Q: What does DFT-r2SCAN give for a Ru atom (bonded to 9 Ru at 2.56 to 2.73 Å and 1 Al at 2.60 Å; in the electrode's outer plane) in a stack of a-Al₂O₃ with Ru(0001) top and bottom electrodes (remark: one small model of the interface; the stack has a lower, rebuilt form)?
A: The Bader charge of Ru (ground state) is -0.58 e.

Task: estimate the r2SCAN on r2SCAN+rVV10 geometries result for a Ru atom (bonded to 7 C, and to 2 Al and Ru of the surface) of intact adsorbed (2,4-dimethylpentadienyl)(ethylcyclopentadienyl)ruthenium on bare RuAl(110) (coverage 1.00 per nm²) (remark: partly dissociated, with a bond stretched by over 18%).
Answer: Bader charge of Ru (ground state) -0.05 e, Bader charge of Ru (with the core hole, counting its charge) -0.28 e and adsorbate's gain of Bader electrons with the core hole (which overstates the charge transfer) 1.00

Q: What does r2SCAN on r2SCAN+rVV10 geometries give for a surface Ru atom (bonded to H and 9 Ru, and to C of the adsorbate; level with the adsorbate-free surface's top heavy atom; one of 2 alike) beside intact adsorbed Hf(MeCp)2Me(OMe) on bare Ru(0001) surface (coverage 0.63 × 10¹⁴ cm⁻²) (remark: partly dissociated, with a bond stretched by over 18%; at best metastable, as a reacted form is lower)?
A: The Bader charge of Ru (ground state) is 0.01 e, the Bader charge of Ru (with the core hole, counting its charge) is -0.26 e and the range of the initial-state Ru 3d5/2 shifts over the like atoms (highest less lowest) is 0.10 eV.

Task: estimate the DFT-r2SCAN result for Ru diffusing by the vacancy mechanism in HfC (space group Fm3̄m, #225) (substituting for C, as a complex with a vacant C site).
Answer: Bader charge of Ru (in the lowest state) -1.52 e, magnetic moment of Ru (in the lowest state) 0 μB, relaxation volume (in the lowest state) 15.6 Å³, shortest Ru-Hf distance (in the lowest state) 2.34 Å and shortest Ru-C distance (in the lowest state) 2.69 Å